Cu$_{3}$Pt$_{2}$Y (Imm2) | r2SCAN | ε′(633 nm): -2.6 | Im(ε) at 633 nm: 24
Ni$_{12}$YB$_{6}$ (R$\bar{3}$m) | r2SCAN | ε′(633 nm): -5.4 | Im(ε) at 633 nm: 17
Pt$_{2}$Sc$_{3}$La (Pmc2$_{1}$) | r2SCAN | ε′(633 nm): -3.5 | Im(ε) at 633 nm: 17
ordered SrIn$_{0.5}$Al$_{1.5}$ (Cm) | r2SCAN | ε′(633 nm): 8.4 | Im(ε) at 633 nm: 30
InSrAs (Pnma) | r²SCAN+rVV10 | ε′(633 nm): 18 | Im(ε) at 633 nm: 10
Sr3In5 (Cmcm) | r2SCAN | ε′(633 nm): 0.44 | Im(ε) at 633 nm: 24
InNbRu$_{2}$ (P4/mmm) | r2SCAN | ε′(633 nm): 25 | Im(ε) at 633 nm: 33
Pt$_{3}$RuTh$_{2}$Si$_{4}$ (P$\bar{4}$m2) | r2SCAN | ε′(633 nm): 10 | Im(ε) at 633 nm: 21